1. W$_{2}$Co$_{21}$B$_{6}$ [Fm$\bar{3}$m, no. 225]: r2SCAN imaginary part of the interband dielectric function at 0.5 eV 72, imaginary part of the interband dielectric function at 0.75 eV 55, imaginary part of the interband dielectric function at 1 eV 51, imaginary part of the interband dielectric function at 1.25 eV 42, imaginary part of the interband dielectric function at 1.5 eV 35, imaginary part of the interband dielectric function at 2 eV 27
2. Sc$_{6}$GaS$_{4}$ [Cmcm, no. 63]: r2SCAN imaginary part of the interband dielectric function at 0.5 eV 67, imaginary part of the interband dielectric function at 0.75 eV 40, imaginary part of the interband dielectric function at 1 eV 28, imaginary part of the interband dielectric function at 1.25 eV 24, imaginary part of the interband dielectric function at 1.5 eV 16, imaginary part of the interband dielectric function at 2 eV 12
3. Ga$_{3}$Bi$_{2}$ [R$\bar{3}$c, no. 167]: r2SCAN+rVV10 imaginary part of the interband dielectric function at 3 eV 17, imaginary part of the interband dielectric function at 5 eV 4.3
4. Y$_{2}$CuN [Cmcm, no. 63]: r2SCAN imaginary part of the interband dielectric function at 3 eV 8.6, imaginary part of the interband dielectric function at 5 eV 6.6
5. Ca$_{5}$Pt$_{2}$Bi [I4/mcm, no. 140]: r2SCAN imaginary part of the interband dielectric function at 0.5 eV 44, imaginary part of the interband dielectric function at 0.75 eV 36, imaginary part of the interband dielectric function at 1 eV 17, imaginary part of the interband dielectric function at 1.25 eV 11, imaginary part of the interband dielectric function at 1.5 eV 8.4, imaginary part of the interband dielectric function at 2 eV 10
6. Nb$_{6}$MoPt [Pm$\bar{3}$, no. 200]: r2SCAN imaginary part of the interband dielectric function at 3 eV 18, imaginary part of the interband dielectric function at 5 eV 13
7. SrNiPdGa [R3m, no. 160]: r2SCAN imaginary part of the interband dielectric function at 3 eV 6.5, imaginary part of the interband dielectric function at 5 eV 3.6
8. HfPd$_{14}$Al [P4/mmm, no. 123]: r2SCAN imaginary part of the interband dielectric function at 0.5 eV 76, imaginary part of the interband dielectric function at 0.75 eV 60, imaginary part of the interband dielectric function at 1 eV 45, imaginary part of the interband dielectric function at 1.25 eV 32, imaginary part of the interband dielectric function at 1.5 eV 28, imaginary part of the interband dielectric function at 2 eV 20
9. HfPt5Ge [P4/mmm]: r2SCAN imaginary part of the interband dielectric function at 3 eV 22, imaginary part of the interband dielectric function at 5 eV 9.9
10. Nb$_{3}$ZnN [Cmcm, no. 63]: r2SCAN imaginary part of the interband dielectric function at 3 eV 17, imaginary part of the interband dielectric function at 5 eV 9.2
11. SrAgBi [Pnma, no. 62]: r2SCAN+rVV10 imaginary part of the interband dielectric function at 3 eV 17, imaginary part of the interband dielectric function at 5 eV 5.0
12. Sc$_{3}$Co$_{2}$Ge$_{7}$ [Cmmm, no. 65]: r2SCAN imaginary part of the interband dielectric function at 0.5 eV 59, imaginary part of the interband dielectric function at 0.75 eV 32, imaginary part of the interband dielectric function at 1 eV 30, imaginary part of the interband dielectric function at 1.25 eV 27, imaginary part of the interband dielectric function at 1.5 eV 28, imaginary part of the interband dielectric function at 2 eV 27
13. Ba2Au4Ga3Al [P-4m2]: r2SCAN imaginary part of the interband dielectric function at 3 eV 6.5, imaginary part of the interband dielectric function at 5 eV 6.0
14. Ca$_{2}$Ni$_{4}$InAs$_{3}$ [P$\bar{4}$m2, no. 115]: r2SCAN imaginary part of the interband dielectric function at 3 eV 7.0, imaginary part of the interband dielectric function at 5 eV 7.2
15. Hf$_{4}$InC$_{2}$Se [P$\bar{6}$m2, no. 187]: r2SCAN imaginary part of the interband dielectric function at 0.5 eV 41, imaginary part of the interband dielectric function at 0.75 eV 32, imaginary part of the interband dielectric function at 1 eV 31, imaginary part of the interband dielectric function at 1.25 eV 28, imaginary part of the interband dielectric function at 1.5 eV 19, imaginary part of the interband dielectric function at 2 eV 16
16. Rh4IrZn5 [P4/mmm]: r2SCAN imaginary part of the interband dielectric function at 0.5 eV 29, imaginary part of the interband dielectric function at 0.75 eV 16, imaginary part of the interband dielectric function at 1 eV 11, imaginary part of the interband dielectric function at 1.25 eV 8.0, imaginary part of the interband dielectric function at 1.5 eV 6.7, imaginary part of the interband dielectric function at 2 eV 8.6
17. Mn$_{6}$RuIr [P4/m, no. 83]: r2SCAN imaginary part of the interband dielectric function at 0.5 eV 59, imaginary part of the interband dielectric function at 0.75 eV 52, imaginary part of the interband dielectric function at 1 eV 38, imaginary part of the interband dielectric function at 1.25 eV 30, imaginary part of the interband dielectric function at 1.5 eV 26, imaginary part of the interband dielectric function at 2 eV 31
18. Zn$_{4}$Ga$_{5}$Al$_{2}$ [Immm, no. 71]: r2SCAN imaginary part of the interband dielectric function at 3 eV 9.3, imaginary part of the interband dielectric function at 5 eV 1.7
19. Sc$_{3}$Zr$_{3}$FeSb$_{2}$ [P$\bar{6}$2m, no. 189]: r2SCAN imaginary part of the interband dielectric function at 3 eV 13, imaginary part of the interband dielectric function at 5 eV 8.8
20. MgNi$_{2}$In$_{2}$ [P2$_{1}$/m, no. 11]: r2SCAN imaginary part of the interband dielectric function at 3 eV 16, imaginary part of the interband dielectric function at 5 eV 8.0
21. W$_{2}$PdPt$_{3}$ [Pmm2, no. 25]: r2SCAN imaginary part of the interband dielectric function at 0.5 eV 30, imaginary part of the interband dielectric function at 0.75 eV 27, imaginary part of the interband dielectric function at 1 eV 29, imaginary part of the interband dielectric function at 1.25 eV 34, imaginary part of the interband dielectric function at 1.5 eV 32, imaginary part of the interband dielectric function at 2 eV 26
22. Hf$_{2}$Pd$_{9}$Ag [P4/mmm, no. 123]: r2SCAN imaginary part of the interband dielectric function at 0.5 eV 39, imaginary part of the interband dielectric function at 0.75 eV 37, imaginary part of the interband dielectric function at 1 eV 18, imaginary part of the interband dielectric function at 1.25 eV 13, imaginary part of the interband dielectric function at 1.5 eV 14, imaginary part of the interband dielectric function at 2 eV 29
23. Y$_{2}$NiRhGa$_{4}$ [Amm2, no. 38]: r2SCAN imaginary part of the interband dielectric function at 3 eV 11, imaginary part of the interband dielectric function at 5 eV 8.8
24. Y5Ni2Se2 [Cmce]: r2SCAN imaginary part of the interband dielectric function at 3 eV 9.8, imaginary part of the interband dielectric function at 5 eV 7.6
25. Sr$_{2}$Zn$_{7}$ [R$\bar{3}$m, no. 166]: r2SCAN imaginary part of the interband dielectric function at 0.5 eV 127, imaginary part of the interband dielectric function at 0.75 eV 61, imaginary part of the interband dielectric function at 1 eV 36, imaginary part of the interband dielectric function at 1.25 eV 36, imaginary part of the interband dielectric function at 1.5 eV 26, imaginary part of the interband dielectric function at 2 eV 14
26. LaAuSi [P6$_{3}$/mmc, no. 194]: r2SCAN imaginary part of the interband dielectric function at 0.5 eV 19, imaginary part of the interband dielectric function at 0.75 eV 20, imaginary part of the interband dielectric function at 1 eV 40, imaginary part of the interband dielectric function at 1.25 eV 30, imaginary part of the interband dielectric function at 1.5 eV 23, imaginary part of the interband dielectric function at 2 eV 11
27. Y$_{2}$Pd$_{3}$AgGe$_{4}$ [P$\bar{4}$m2, no. 115]: r2SCAN imaginary part of the interband dielectric function at 0.5 eV 45, imaginary part of the interband dielectric function at 0.75 eV 31, imaginary part of the interband dielectric function at 1 eV 25, imaginary part of the interband dielectric function at 1.25 eV 23, imaginary part of the interband dielectric function at 1.5 eV 20, imaginary part of the interband dielectric function at 2 eV 12
28. Zr$_{3}$Pd$_{2}$Al [P4/mmm, no. 123]: r2SCAN imaginary part of the interband dielectric function at 0.5 eV 73, imaginary part of the interband dielectric function at 0.75 eV 64, imaginary part of the interband dielectric function at 1 eV 40, imaginary part of the interband dielectric function at 1.25 eV 25, imaginary part of the interband dielectric function at 1.5 eV 25, imaginary part of the interband dielectric function at 2 eV 16
29. CuGa$_{8}$ [I4/mmm, no. 139]: r2SCAN imaginary part of the interband dielectric function at 3 eV 6.2, imaginary part of the interband dielectric function at 5 eV 1.9
30. ZrPtCu [I4mm, no. 107]: r2SCAN imaginary part of the interband dielectric function at 0.5 eV 0.03, imaginary part of the interband dielectric function at 0.75 eV 1.4, imaginary part of the interband dielectric function at 1 eV 8.4, imaginary part of the interband dielectric function at 1.25 eV 19, imaginary part of the interband dielectric function at 1.5 eV 19, imaginary part of the interband dielectric function at 2 eV 17
31. VFeIrZn [F$\bar{4}$3m, no. 216]: r2SCAN imaginary part of the interband dielectric function at 3 eV 17, imaginary part of the interband dielectric function at 5 eV 9.8
32. Sr$_{2}$Ag$_{3}$Zn$_{4}$Al [P$\bar{4}$m2, no. 115]: r2SCAN imaginary part of the interband dielectric function at 0.5 eV 93, imaginary part of the interband dielectric function at 0.75 eV 49, imaginary part of the interband dielectric function at 1 eV 38, imaginary part of the interband dielectric function at 1.25 eV 29, imaginary part of the interband dielectric function at 1.5 eV 21, imaginary part of the interband dielectric function at 2 eV 13